{"compound": "amorphous InGaZnO4 with 6.9 OH groups/nm²", "system": "Si atom (in H8NSi3; bonded to 3 H and N; one of 2 alike) of reacted trisilylamine (split into H8NSi3 (on O) and H (on Ga)), surface coverage 0.86 nm⁻²", "method": "HSE06 ΔSCF on r2SCAN+rVV10 geometries", "remark": "not checked against measurements; one small patch, and a learned potential made the glass; the surface is metastable, as it has a lower form; other products may be lower", "core-level Si 2p3/2 binding-energy shift (relative to Si bonded to 3 H and N in gaseous SiH3(NSi2H6)) [eV]": -1.18}
{"compound": "lutetium monosilicide", "space_group": "Cmcm, orthorhombic", "method": "PBEsol + defect scattering theory", "remark": "not checked against measurements", "residual resistivity per at.% of excess Lu (dilute limit, with Si vacancy as the compensating defect) [μΩ cm]": 114}
{"compound": "CH3C(CH3)NCCH3 adsorbed on the (111) facet of CoSi2 with Si as the terminating layer", "method": "rev-vdW-DF2", "shortest bond from adsorbate C to surface Si [Å]": 1.93, "shortest bond from adsorbate C to surface Co [Å]": 2.04, "shortest bond from adsorbate N to surface Si [Å]": 1.92, "longest C-C bond length within the adsorbate [Å]": 1.52, "longest C-N bond length within the adsorbate [Å]": 1.46}
{"compound": "nickel disilicide", "space_group": "Fm-3m, cubic", "system": "vacancy on the silicon sublattice paired with a germanium-on-silicon substitution, ground-state configuration along the migration path", "method": "r2SCAN", "remark": "not checked against measurements", "relaxation volume [Å³]": -7.9}
{"compound": "silicon dangling bond back-bonded to three oxygen atoms near the interface of SiO2 with Si0.75Ge0.25(001) coherently strained to Si", "system": "3.6 Å into the amorphous SiO2 from interface 2, total charge 0, reaction: Si• + HF → Si-F + H", "method": "r2SCAN + transition-state theory with a kT/h prefactor", "remark": "one path at one site in one model; the released atom ends up bonded, not free; not checked against measurements", "log10 of the zero-point-corrected forward rate per second (at 125 °C)": 2.6, "log10 of the zero-point-corrected forward rate per second (at 400 °C)": 7.0}
{"compound": "electron-induced heterolytic cleavage Al(SiH3)Cl2 → Al(SiH3)Cl⁺ + Cl⁻ in the gas phase", "method": "CCSD(T)//ωB97X-D3(BJ)", "remark": "not checked against measurements", "thermochemical threshold energy at 0 K [eV]": 8.28}
{"compound": "reaction Rh(cyclo[CH2CH2CHCHCH2CHCHCH])(acac)* → Rh(acac)* + cyclo[CH2CH2CHCHCH2CHCHCH]* on Rh(111)", "system": "acac: acetylacetonate", "method": "optB88-vdW//rev-vdW-DF2", "remark": "this method puts whole depositions too far uphill", "reaction energy (each species adsorbed separately) [eV]": 0.41}
{"compound": "(101)-oriented α-cristobalite SiO2 with a single-silanol surface concentration of 4.9 × 10¹⁴ cm⁻²", "system": "O atom (in C6H15HfO3; bonded to H and Hf; accepting an H bond from O) of the adsorbed product of the step O-Hf(OiPr)3* + H2O → O-Hf(OH)(OiPr)2* + iPrOH (earlier: Hf(OiPr)4 monomer binds at O-H and loses OiPr as iPrOH), surface coverage 0.61 nm⁻²", "method": "r2SCAN ΔSCF on r2SCAN+rVV10 geometries", "remark": "not checked against measurements; the product may have lower forms", "core-level O 1s binding-energy shift (relative to O bonded to 2 H in gaseous H2O) [eV]": -2.29, "initial-state part of the O 1s shift (relative to O bonded to 2 H in gaseous H2O) [eV]": 0.26, "final-state (screening) part of the O 1s shift (relative to O bonded to 2 H in gaseous H2O) [eV]": -2.55}
{"compound": "amorphous In-Ga-Zn oxide (In:Ga:Zn = 5:1:6)", "system": "O atom (bonded to 3 In at 2.08 to 2.14 Å), defect-free, quenched sample 3", "method": "LAK on r2SCAN geometries", "remark": "such values missed their lab check; a learned potential made the glass", "quadrupole coupling C_Q of ¹⁷O [MHz]": 3.17}
{"compound": "HCl/β-Ga2O3(010) (reconstructed, initially bare, HCl coverage 5.1 nm⁻²)", "system": "removal of one surface atom as H2O(g), 1.37 nm^2 surface supercell", "method": "RPBE//r2SCAN+rVV10", "remark": "not checked against measurements; a rebuilt layer, which a real surface needn't reach; an upper bound", "removal energy (at the easiest site found, with any ligands taken from the surface) [eV]": 1.23}
{"compound": "asymmetric 40.5° grain boundary (5 -14 3)/(-5 -13 6) (Σ23) in CsCl-type RuAl", "method": "r2SCAN", "excess volume per area [Å]": 0.30, "shortest Al-Al distance [Å]": 2.53, "shortest Al-Ru distance [Å]": 2.35, "shortest Ru-Ru distance [Å]": 2.32}
{"compound": "diamond cubic Si", "space_group": "Fd-3m", "system": "B on Si's site next to interstitial C, charge 0, spin 1/2, about C2v symmetry, nucleus: Si with 1 C at 1.87 Å and 3 Si at 2.34 to 2.44 Å, 1.87 Å from the atom with the most spin, mean of 2 alike", "method": "PBEsol on HSE06 geometries", "net spin on the atom (in its Voronoi cell) [electrons]": 0.017}
{"compound": "gas-phase ion-pair formation e⁻ + GaMe2(NC4H8) → GaMe2⁻ + NC4H8⁺ (rearranged) + e⁻", "system": "ligand: pyrrolidino", "method": "r2SCAN-D4//ωB97X-D3(BJ)", "remark": "not checked against measurements", "thermochemical threshold energy at 0 K [eV]": 7.62}
{"compound": "intermediate formed during Mo–O scission of the MoO3 model cluster MoO2(OH)-OMoO2OH by aqueous NH3", "system": "3 further explicit waters, etchant at 1 mol/L, a path on which the metal first binds the new group; at this point: with the bond whole and a new group other than water on the metal", "method": "B3LYP-D4/C-PCM", "Mo-O distance (bond to the leaving group) [Å]": 1.927, "Mo-N distance (new bond) [Å]": 2.256, "angle between the new bond and the bond to the leaving group [degrees]": 78}
{"compound": "vapor-phase ligand metathesis of HfCl4 with SiH(CH3)3 giving HfHCl3 and SiCl(CH3)3", "method": "transition-state theory with Eckart tunneling on ωB97M-V//ωB97X-D3(BJ)", "remark": "not checked against measurements", "log10 of the rate constant in cm³ molecule⁻¹ s⁻¹ (100 °C, high-pressure limit)": -27.8, "log10 of the rate constant in cm³ molecule⁻¹ s⁻¹ (200 °C, high-pressure limit)": -25.1, "log10 of the rate constant in cm³ molecule⁻¹ s⁻¹ (300 °C, high-pressure limit)": -23.2, "log10 of the rate constant in cm³ molecule⁻¹ s⁻¹ (400 °C, high-pressure limit)": -21.9}
{"compound": "antipolar orthorhombic (Pbca) ZrO2 with Ba on 3.12% of the cation sites and compensating vacancies on 1.56% of the O sites", "system": "clamped to the polar phase's (111) plane at -3% biaxial strain, in its own lowest orientation, one quasi-random Zr31BaO63 cell", "method": "r2SCAN+rVV10", "remark": "not checked against measurements", "shortest edge of the pseudocubic cell [Å]": 4.992, "middle edge of the pseudocubic cell [Å]": 5.069, "longest edge of the pseudocubic cell [Å]": 5.222}
{"compound": "bare Ru(0001)", "system": "ordered monolayer of the sulfonic acid C8H18O3S (R-SO3H → RSO3* + ½ H2, R = octyl), 3.97 molecules per nm², 1 per cell", "method": "optB88-vdW on rev-vdW-DF2 geometries", "remark": "not checked against measurements", "reaction energy per molecule (from the uncoated surface and the gas, negative if favourable) [eV]": -2.69}
{"compound": "loss of one I atom from adsorbed AlHI2 to the surface, forming AlHI* and I*, on Al-terminated Al3Ta(110)", "method": "r2SCAN+rVV10//rev-vdW-DF2", "remark": "this method puts whole depositions too far uphill", "reaction energy (each species adsorbed separately) [eV]": 0.57}
{"compound": "reaction TiCpNCl* → TiCpCl* + N* on N/Ti-terminated TiN(100)", "method": "optB88-vdW//rev-vdW-DF2", "remark": "this method puts whole depositions too far uphill", "reaction energy (each species adsorbed separately) [eV]": 2.46}
{"compound": "gas-phase ion-pair formation e⁻ + nBuNH2 → CH3CH2CH2CH2NH⁺ (rearranged) + H⁻ + e⁻", "system": "parent molecule: butylamine", "method": "B2GP-PLYP-D3(BJ)//ωB97X-D3(BJ)", "remark": "not checked against measurements", "thermochemical threshold energy at 0 K [eV]": 8.75}
{"compound": "gas-phase dissociative electron attachment e⁻ + Y(EtCp)2 → Y(EtCp)⁻ + EtCp", "method": "B2GP-PLYP-D3(BJ)//ωB97X-D3(BJ)", "remark": "not checked against measurements; spin-contaminated", "thermochemical threshold energy at 0 K [eV]": 3.95}
{"compound": "interstitial N at the metastable form of the coincidence interface of Si-terminated NiSi2(111) with O-terminated α-quartz SiO2(0001)", "system": "most favorable segregation site, 1 solute per 0.88 nm², supercell with 7:4 surface cells, rotation angle 19.1°, in-plane strains in SiO2 of 2.4% and 2.4%", "method": "r2SCAN", "remark": "an idealized interface, with no sites tried inside the SiO2; the partner has distorted; the clean interface may be only metastable", "shortest N-Si distance from the solute [Å]": 1.72, "Bader charge of the N solute [e]": -2.36, "Voronoi volume of the N solute [Å³]": 12.3}
{"compound": "transition state of the gas-phase ligand exchange WH2Cp2 + Al(CH3)3 → WH(CH3)Cp2 + AlH(CH3)2", "system": "singlet reaction channel", "method": "ωB97X-D3(BJ)", "W-H distance (breaking bond) [Å]": 2.52, "W-H Mayer bond order (breaking bond)": 0.26, "Al-C distance (breaking bond) [Å]": 2.06, "Al-C Mayer bond order (breaking bond)": 0.76, "W-C distance (forming bond) [Å]": 2.92, "W-C Mayer bond order (forming bond)": 0.37}
{"compound": "gas-phase dissociative electron attachment e⁻ + HfCp2H2 → HfCp2H⁻ + H", "method": "B2GP-PLYP-D3(BJ)//ωB97X-D3(BJ)", "remark": "not checked against measurements; a ground state's spin is unsure", "thermochemical threshold energy at 0 K [eV]": 2.95}
{"compound": "reaction MoH2Cp2* → MoH2(cyclo[CCHCHCHCH])(Cp)* + H* on Mo(110) precovered with 11.4 H per nm²", "system": "cell cross-section 1.75 nm^2", "method": "r2SCAN+rVV10//rev-vdW-DF2", "remark": "the same calculation in rev-vdW-DF2 missed its lab check on clean surfaces' barriers; the barrier may be far too high, as the path may not begin at the reactant's lowest pose", "energy of the transition state relative to the gas-phase reactant [eV]": -2.75}
{"compound": "β-Si3N4(0001) with surface densities of 6.0 nm⁻² for NH2 and 6.0 nm⁻² for NH", "system": "band of the umbrella of CH3 bonded to Si (2 modes per cell) at the reacting site after the step N-H* + SiMe3(NMe2) → N-SiMe2(NMe2)* + CH4, supercell cross-section 1.5 nm²", "method": "PBEsol", "remark": "such values missed their lab check in r2SCAN+rVV10; the product may have lower forms", "harmonic wavenumber (intensity-weighted mean) [cm-1]": 1205}
{"compound": "isolated neutral Y–Pt diatomic system", "system": "lowest electronic state found, interaction energy divided by the bare nuclear Coulomb repulsion", "method": "scalar-relativistic r2SCAN", "remark": "not checked against measurements; lacks spin-orbit coupling, which matters here", "screening function (1.8 Å apart)": -3.5e-05, "screening function (2 Å apart)": -0.000204}
{"compound": "monoclinic zirconium dioxide", "system": "oxygen self-interstitial paired with interstitial hydrogen, lowest-energy configuration for each charge state", "method": "HSE06", "remark": "the pair may not be bound; not checked against measurements", "lowest principal value of the elastic dipole (positive if it expands the crystal) (charge -3, Fermi level at the valence band top) [eV]": 3.0, "middle principal value of the elastic dipole (positive if it expands the crystal) (charge -3, Fermi level at the valence band top) [eV]": 7.5, "highest principal value of the elastic dipole (positive if it expands the crystal) (charge -3, Fermi level at the valence band top) [eV]": 14.2}
{"compound": "electron-induced heterolytic cleavage NbO2Cl → NbO2⁺ + Cl⁻ in the gas phase", "method": "r2SCAN-D4//ωB97X-D3(BJ)", "remark": "not checked against measurements", "thermochemical threshold energy at 0 K [eV]": 9.04}
{"compound": "gaseous SiF2(NHMe)", "system": "name: difluoro(methylamido)silicon", "method": "binary-encounter-Bethe (BEB) theory on Hartree-Fock orbitals with an ωB97M-V threshold", "remark": "not checked against measurements", "peak total electron-impact ionization cross section [Å²]": 9.04, "electron energy at the peak of the ionization cross section [eV]": 90}
{"compound": "amorphous Ga-Zn-O with Ga:Zn = 1:2", "system": "Zn atom (bonded to 4 O; to 5 O without the defect; 3.85 Å from the defect) at an O vacancy (charge 0; the missing O was bonded to 2 Ga and 1 Zn; nearest metals Ga at 1.6 Å, Ga at 1.6 Å, Zn at 2.9 Å, Zn at 3.4 Å and Zn at 3.4 Å)", "method": "r2SCAN", "remark": "such values missed their lab check; a learned potential made the glass; includes a lasting rearrangement of the glass", "quadrupole coupling C_Q of ⁶⁷Zn [MHz]": -24.4, "field-gradient asymmetry η": 0.87}
{"compound": "subsurface B interstitial at the Al-terminated θ-CuAl2(001) surface", "system": "1.4 B atoms/nm², lowest-energy site within 2.15 Å below the surface", "method": "r2SCAN+rVV10 on rescaled rev-vdW-DF2 geometries", "remark": "the same calculation in rev-vdW-DF2 missed its lab check on pure metals", "absorption energy (B taken from gaseous BH3 minus 3/2 H2, negative if exothermic) [eV]": 0.42, "energy relative to B on the surface [eV]": 0.52}